Computed values

Ta3NbV2C6 (P4mm), neutral missing vanadium atom (site 2 of 2), 48-atom cell, μ_i = μ_i(pure element); optB86b-vdW (remark: doubtful: it includes the strain energy of another functional's geometry); formation energy 4.24 eV